We ran PBEsol on Ta2Ru6AlZn3 (I4mm, No. 107) and found that its atomic volume is 14.0 A^3/atom.